DFT results

Formula & Case & Theory & Remark & Adsorption energy relative to the isolated gas-phase atom (positive = exothermic) [eV] \\
\hline
single W atom adsorbed on the H-passivated Si(100)-2×1 surface with one H per dimer atom & including any reaction with the surface & HSE06+D3(BJ)//r2SCAN+rVV10 & the same calculation in r2SCAN+rVV10 missed its lab check; an atom lies within the surface; it reacts with the surface, and a lower structure may well be missing & 3.92 \\